DFT results

| Crystal | Symmetry | System | Functional | Isotropic hyperfine parameter a for ¹⁷O [MHz] | ¹⁷O dipolar hyperfine coupling T (A∥ = a_iso + 2T) [MHz] | ¹⁷O NQCC [MHz] | net spin within the atom's Voronoi cell [electrons] |
|---|---|---|---|---|---|---|---|
| α-quartz SiO2 | P3221 | Fe on Si's site, charge 0, spin 2, about C2 symmetry, nucleus: O with 2 Si at 1.61 Å, 4.03 Å from the atom with the most spin, mean of 2 alike | PBEsol on HSE06 geometries | -0.41 | -0.52 | -4.89 | 0.010 |